[GGA-PBEsol] Mg4Sc3Ag (P4/mmm), (110) surface, d_slab = 9.8 Å: vacuum work function = 3.80 eV